GeSi7 (space group Cmm2, orthorhombic) was studied in DFT (r2SCAN), where its mass density equals 2.595 g/cm3, its ⟨d_NN⟩ equals 2.352 angstrom, its a equals 3.859 angstrom, its lattice parameter b equals 9.422 angstrom, its cell length c equals 9.476 angstrom and its ⟨d_NN⟩ (Ge site, 4-fold coordination) equals 2.402 angstrom. TiCu2Al (space group Fm-3m, cubic) (uniaxial [110] strain of +3%, laterally clamped) was studied in HISS, where its lowest zone-center optical phonon frequency (negative if imaginary) equals 131.6 1/cm. Within PET-OMat-S (machine-learned potential), AuCu3Zn4 (space group P4/mmm, tetragonal) (sheared by +1.5% between the [100] and [001] axes) is found to have a lowest zone-center optical phonon frequency (negative if imaginary) of 74.26 1/cm. Within r²SCAN+D3(BJ)-ATM, Ba2SrTiSn2O9 (space group P-3m1, trigonal) is found to have an average volume per atom of 13.3 Å³/atom.